- CoH(PF₂)(PF₃)(a) → CoH(PF₂)(a) + PF₃(a), CoAl(110), Al/Co termination: optB88-vdW//rev-vdW-DF2 (remark: the same calculation in rev-vdW-DF2 missed its lab check; an earlier saddle may be higher) forward activation barrier from the adsorbed reactant 0.72 eV